First-principles data

LAK on r2SCAN geometries gives an O atom (of a hydroxyl; neighbours Ga at 1.97 Å (which has 5 O), Ga at 2.09 Å (5 O), Zn at 2.35 Å (5 O); H at 0.971 Å; 0.97 Å from the defect) at interstitial H (charge -1; as a hydroxyl; nearest metals Ga at 2.5 Å, Ga at 2.5 Å, Ga at 2.8 Å, Ga at 2.9 Å and In at 3.0 Å) in InGaZnO4 (amorphous) (remark: such values missed their lab check; a learned potential made the glass; metals trap two of the electrons, and in HSE06 such forms are almost never as stable as charge +1; includes a lasting rearrangement of the glass) a quadrupole coupling C_Q of ¹⁷O of -6.87 MHz and a field-gradient asymmetry η of 0.21.